DFT results

Formula  Space group  System  Theory  Remark  Result
Mn2IrPd  C2/m  neutral Mn vacancy, 32-atom cell  GGA-PBEsol  -  density of states within about 0.4 eV of the Fermi energy 0.955 states/eV per atom; spin polarization near EF -1.54 %; total spin magnetic moment of the cell 3.438 μ_B; highest spin moment of any atom 3.194 μ_B
WZrS3Se  -  freestanding sheet  GGA-PBEsol  doubtful  E_vac − EF 5.80 eV
zinc-blende GaSb  F-43m, No. 216  -  PBE+D4  -  volume per atom 28.9 Å³ per atom
rhombohedral InBP2  R3m, No. 160  (11-20)-oriented surface, 3.6 Å slab  GGA-PBE  -  valence band maximum below the vacuum level 5.47 eV